Q: What does r2SCAN meta-GGA give for TiTaMn6 (space group P4/mmm) (no spin)?
A: The V/N is 12 Å³/atom.

Task: estimate the r²SCAN+rVV10 result for SnMoN2 (space group P63/mmc).
Answer: volumetric mass density 7.95 g/cc, energy relative to the most stable decomposition products 52 meV atom⁻¹, energy of cohesion 5.09 eV per atom and N(EF) 0.19 per eV per atom

Task: estimate the r²SCAN+rVV10 result for the (001) surface of Mn3AgAsTe2 (space group P4/nmm).
Answer: surface energy 0.1 J/m²

Task: estimate the derived from diffusion Monte Carlo on cohesion (with LDA's fixed nodes) and from the RPA on formation and cohesion (on r²SCAN's orbitals) result for Be2SbO3F (space group R3).
Answer: RPA underbinding in the cohesive energy 0.19 eV per atom

Q: What does HSE06 hybrid DFT give for CaAlSi4N7 (space group P63mc)?
A: The computed band gap is 3.5 eV.

Task: estimate the r²SCAN+DMFT at 600 K with a fixed double counting result for FeNiSb (space group F-43m) (double counting: fixed, bands: r2scan, kelvin: 600).
Answer: smaller of the magnetic-ion shares of the valence and conduction band edge states in DMFT, taken as 0 when no gap exists or a wide band sets it 0.00 % and DMFT average long-lived local moment per Fe atom 2.61 μ_B

Task: estimate the r2SCAN meta-GGA result for Mg2Si3(BF4)4F12 (space group P3).
Answer: K0 11 GPa

Q: What does r2SCAN meta-GGA give for Ag2CrSi (space group F-43m) (remark: the magnetic order is undecided)?
A: The site magnetic moment (max.) is 3.62 μ_B, the magnetization is 0.68 T, the abs((N_↑ − N_↓)/(N_↑ + N_↓)) at EF is 41 % and the FM stabilisation energy against the most favourable competing order is 2 meV per magnetic atom.

Task: estimate the r2SCAN meta-GGA result for the (10-11) surface of WFe (space group P63/mmc).
Answer: surface energy 2.9 J/m²

Task: estimate the r2SCAN meta-GGA result for NbMn4P5 (space group P-6m2).
Answer: volumetric mass density 5.32 g/cc, energy relative to the most stable decomposition products -4 meV atom⁻¹, energy of cohesion 4.30 eV per atom and N(EF) 0.36 per eV per atom

Task: estimate the r2SCAN meta-GGA result for ScFe4Ga8 (space group I4/mmm).
Answer: shear modulus 60 GPa and modulus of elasticity in tension 151 GPa

Task: estimate the SCAN result for VO2F (space group P1).
Answer: net spin moment 0.0 Bohr magnetons per atom